First-principles data

Compound & Symmetry & System & Functional & Remark & Result \\
\hline
Sc$_3$CrO$_6$ & No. 148 & temperature: 300, grain: 20 & DFT (PBEsol) & - & PBEsol-BTE ratio of four-phonon to total scattering for heat-transporting modes at room temperature 2.5 %; phonon mean free path at 50% cumulative lattice thermal conductivity at room temperature (BTE, PBEsol) 59.3 nm \\
MnP-type PdGe & No. 62 & - & r2SCAN+rVV10 & - & enthalpy of formation -0.43 eV per atom \\
RbCd(SCN)$_3$ & No. 14 & - & HSE06 hybrid DFT & - & magnetization M 0.00 μB per atom \\
barium tetragermanate-type BaSi$_4$O$_9$ & No. 150 & wavelength: 193, thickness: 2000, diameter: 50, bias: 3, gap: HSE06, bands: semilocal, hole mobility: 1.3 & AMSET (on r2SCAN's bands) & with an input set by hand & electron mobility in the photodiode 14.6 cm2/V·s \\
CsPt$_2$Se$_3$ & No. 166 & - & HSE06 hybrid DFT & - & calculated direct band gap 1.77 eV; calculated E$_g$^SOC 1.61 eV \\
Al$_2$Ti$_7$O$_{15}$ & No. 12 & double counting: fixed, bands: r2scan, kelvin: 600 & r2SCAN+DMFT at 600 K with a fixed double counting, paramagnetic, with an assumed rate for phonons & with mostly assumed scattering & paramagnetic-state electrical resistivity at 600 K from dynamical mean-field theory 289 uOhm cm \\
LiYB & No. 63 & - & Meep, on r2SCAN & - & WGP extinction ratio at 365 nm 13.6 dB; transmission of the wire grid at 365 nm 59 % \\
NbV$_5$ & No. 164 & - & r2SCAN meta-GGA & - & enthalpy of formation 0.00 eV per atom \\
Ag$_2$MgSiSe$_4$ & No. 121 & - & r2SCAN+rVV10, harmonic & - & lowest phonon frequency at cell-doubling wave vectors from r2SCAN (negative values denote imaginary modes) 18 cm^-1; r2SCAN wavenumber of the highest optical mode at Γ excluding the non-analytical term 415 cm^-1; lowest Γ-point optical phonon frequency (r2SCAN, negative if imaginary) 35 cm^-1; mode-averaged phonon frequency ω$_{avg}$ from the r2SCAN meta-GGA 166 cm^-1; E$_{ZPE}$ (r2SCAN) 30.9 meV atom⁻¹; r2SCAN ratio of the top to the bottom of the first phonon gap (1 if gapless) 1.1 \\
AgIn$_5$Se$_8$ & No. 111 & temperature: 300 & HSE06 hybrid DFT & - & HSE06 κ$_{ph}$(300 K) along the crystallographic c axis from the Peierls–Boltzmann equation 1.47 W/m·K \\
NaPb2BiO6 & R3 & gap: G0W0, wavelength: 633, pitch: 285, height: 316 & r2SCAN with the gap of G0W0@r2SCAN, with independent particles & - & index of refraction of the film at 633 nm 2.97; k (film, λ = 633 nm) 0.00 \\
Ga2AlAsTe3 & P1 & - & r2SCAN meta-GGA & - & calculated VBM–CBM gap 1.29 eV \\